Simulation summary

According to DD-PBE0 on HSE06 geometries, B on Al's site next to a vacancy of N in wurtzite AlN [P63mc] (charge 0, spin 1/2, about Cs symmetry) has a sum of Al atomic spin populations of 0.27 electrons, a sum of B atomic spin populations of 0.52 electrons and a sum of N atomic spin populations of 0.21 electrons.

According to HSE06, the fluorine–calcium complex (F_{O}–Ca_{Al}) in alpha-Al2O3 [R-3c, #167] (spin-1 center in the +2 charge state, symmetry close to C1) has a sum of Al atomic spin populations of -0.03 electrons, a sum of Ca atomic spin populations of 0.03 electrons, a sum of F atomic spin populations of 0.00 electrons and a sum of O atomic spin populations of 2.00 electrons.